## rhombohedral germanium selenide [R3m]
r2SCAN+rVV10 results
volumetric mass density: 5.49 g/cm3
formation energy ΔEcp relative to the most competing phases: 53 meV atom⁻¹
cohesive energy Ec: 3.57 eV per atom
measured: GeSe (Pnma): cohesive energy = 642 kJ/mol (heats of formation); GeSe (orthorhombic, Pnma): density = 5.6 g/cm³ (298 K)

## Ti2NbRh3As3 [Imm2]
DFT (r2SCAN) results
volumetric mass density: 7.81 g/cm3
cohesive energy Ec: 5.35 eV per atom
total DOS at the Fermi energy: 0.838 per eV per atom

## LiMg3S2Br3 [P3m1], spin-unpolarized
r2SCAN+rVV10 results
volumetric mass density: 3.27 g/cm3
cohesive energy Ec: 3.60 eV per atom

## AlB2-type yttrium diboride
DFT (r2SCAN) results
volumetric mass density: 5.04 g/cm3
cohesive energy Ec: 6.13 eV per atom
total DOS at the Fermi energy: 0.28 per eV per atom
measured: density = 5.07 g/cm³ (AlB2 type, calculated from lattice constants, X-ray density)

## tin(II) iodide [P-3m1]
r2SCAN+rVV10 results
volumetric mass density: 5.07 g/cm3
cohesive energy Ec: 2.65 eV per atom
measured: SnI2 (C2/m): density = 5.3 g/cm³, cohesive energy = 2.27 eV per atom (heats of formation)

## MgCoGe [P4/nmm]
DFT (r2SCAN) results
volumetric mass density: 5.69 g/cm3
cohesive energy Ec: 3.65 eV per atom
total DOS at the Fermi energy: 0.412 per eV per atom

## LiMnGe [F-43m]
DFT (PBE) results
volumetric mass density: 4.26 g/cm3
formation energy ΔEcp relative to the most competing phases: 268 meV atom⁻¹
cohesive energy Ec: 3.05 eV per atom
total DOS at the Fermi energy: 0.52 per eV per atom

## RbAlTe2O8 [C2/m]
DFT (r2SCAN) results
volumetric mass density: 4.25 g/cm3
formation energy ΔEcp relative to the most competing phases: 151 meV atom⁻¹
cohesive energy Ec: 4.16 eV per atom